At the HSE06 level, HfTa₃C₂As₂ (112̄0) (P3m1, No. 156) (6.6 Å thick film) shows a vacuum work function of 4.16 eV.
According to BEEF-vdW, the (111) surface of MnIr3 (Pm-3m) (6.5 Å film) has a net magnetization of 0.74 μB/atom.
At the LC-ωPBE level, germanium incorporated on the silicon sublattice (GeSi) (site 1 of 2) in coesite (SiO₂) (C2/c, No. 15) (1 of 8 replaced) shows a theoretical largest spacing between adjacent energy levels near the Fermi level of 13.01 eV and a theoretical HOMO-LUMO gap of 13.01 eV. In the lab, undoped SiO2 (quartz, P3121) shows a band gap of 9.0 eV (approximate).
At the HSE06 level, Sc2NiAl (Pmm2) shows a N(E) within ~0.4 eV of EF of 0.390 states/eV per atom.
At the LDA level, the (010) surface of potassium tungsten oxide K₂W₂O₇ (P2₁/c, No. 14) (13.7 Å thick film) shows a surface energy of 0.31 J/m2.
According to MS1, AlB2-type ZrB₂ (P6/mmm, No. 191) has a N(E) within ~0.4 eV of EF of 0.101 states/eV per atom.
At the HSE06 level, silver incorporated on the platinum sublattice (AgPt) in intermetallic Mg₄Pt₂PdAu (R3̄m, No. 166) (1 of 8 replaced) shows a substitution energy of 1.48 eV.
According to r2SCAN+rVV10+SOC, a neutral Pd vacancy (site 4 of 4) in Y2TaPd9 (P4/mmm) (24-atom cell, from the pure elements) (remark: doubtful: it includes the strain energy of another functional's geometry) has a defect formation energy of 2.40 eV.